[HSE06] sapphire (aluminum oxide), nearest-neighbor Hf_Al–V_Al pair, charge -3, spin 1/2, about C1 symmetry, nucleus: Al with 6 O at 1.86 to 1.95 Å, part of the defect, 3.58 Å from the atom with the most spin (remark: the isotropic part lacks core polarization): isotropic ²⁷Al HFCC = 7.24 MHz, axial part b of the aluminum-27 hyperfine interaction (A∥ = A_iso + 2b) = 0.56 MHz
[PBEsol on HSE06 geometries] wurtzite aluminum nitride (space group P63mc), nearest-neighbor Mg_Al–V_Al pair, charge 0, spin 1, about Cs symmetry, nucleus: Al with 4 N at 1.87 to 1.88 Å, 5.11 Å from the atom with the most spin, mean of 2 alike (remark: the ground state is unsure; may be spin-contaminated; the isotropic part lacks core polarization): isotropic ²⁷Al HFCC = -12.2 MHz, axial part b of the aluminum-27 hyperfine interaction (A∥ = A_iso + 2b) = 0.56 MHz
[DD-PBE0 on HSE06 geometries] Si2N2O (disilicon dinitride oxide) (space group Cmc21), nearest-neighbor Al_Si–B_Si pair, charge 0, spin 1, about C1 symmetry, nucleus: Al with 1 O at 1.70 Å and 3 N at 1.81 to 1.93 Å, part of the defect, 1.93 Å from the atom with the most spin (remark: the isotropic part lacks core polarization): isotropic ²⁷Al HFCC = -12.7 MHz, axial part b of the aluminum-27 hyperfine interaction (A∥ = A_iso + 2b) = 0.34 MHz